DFT results

GGA-PBE predicts that a nanosheet of tungsten ditelluride (both in-plane lattice constants changed by -0.8%) has a lowest optical phonon at the zone centre (negative if imaginary) of 119.1 cm⁻¹.